compound	space group	case	functional	remark	result
RuIr	P4/mmm, #123	-	LDA	-	volume 14 Å³ per atom
W4Ru	I4/m, #87	-	HSE06	doubtful: it includes the strain energy of another functional's geometry	formation energy 0.1 eV per atom
ordered Hf0.5Ti0.5GeO4	Cmmm, #65	-	r²SCAN	-	calculated smallest direct gap 1.929 eV
LaCuSe2	Pmma, #51	using the LaCuS2 cell parameters	r²SCAN	-	mean distance to the nearest neighbour 2.593 Å; mean distance from the Se site to its first shell of neighbours 2.713 Å